Crystal	System	Functional	Remark	Result
1L-GeSe contacted by Au(111)	-	r2SCAN+rVV10	-	unrelaxed work of separation 0.933 J/m²; spacing 2.744 Å; work function of the contact 5.269 eV; change of vacuum level on adding the sheet -0.626 eV
P6/mmm NbAu₂(10-10)/Fm-3m NiSi₂(110)	-	r2SCAN+rVV10	-	work of separation 3.56 J/m²; shortest distance across 2.45 Å; contact potential -0.61 eV
PbZr0.75Ti0.25O3/YSc0.75Lu0.25O3 on CaZr0.25Hf0.75O3(001)	-	a dielectric-dependent hybrid + SOC	this method failed a lab check: barrier for electrons	electron barrier from the first layer into the second 2.844 eV
monolayer SnO on Y(0001)	-	r2SCAN+rVV10 with HSE06 band edges	this method failed a lab check: a barrier's change between two contacts, against spectra	electron barrier 1.536 eV; hole barrier 2.452 eV
Pmc21 AlGaN2(100) on Fm-3m CoSi2(110), which rearranged	-	r2SCAN+rVV10	an idealized interface; this method failed its lab check	inverse interface capacitance with frozen ions 0.3 m²/F; added equivalent oxide thickness with frozen ions 0.1 Å
R-3m PdCoO2(0001) on Pnma GdGaO3(001)	-	r2SCAN+rVV10	this method failed a lab check: work of separation	work of separation 2.66 J/m²
Y₃Au₂/Si(100)	-	DFT (r2SCAN)	-	interface energy -0.28 J/m²
N_Si substitutional defect at the interface between Al(001) and Si(001)	1.69×10¹⁴ cm⁻²	DFT (r2SCAN)	another sort of site lies lower; a lone dopant may differ; an idealized interface; this method failed its lab check	shift of the electron barrier (doped less clean) -0.20 eV